When Ni3Sn-type Ti$_{3}$In is calculated with HSE06 hybrid DFT, the density of electronic states g(E) within roughly 0.2 eV on either side of the Fermi level is 0.480 states/eV per atom.
We ran HSE06 hybrid DFT on trigonal BaAl$_{2}$Ge$_{2}$O$_{8}$ [P$\bar{3}$, No. 147] and found that its calculated bandgap energy is 5.90 eV.